HfGeSi2O8 (No. 119) by MS2 => E_f -2.6 eV atom⁻¹
ZrGeO4 (No. 65) by HSE06@PBE => computed band-gap energy 3.2 eV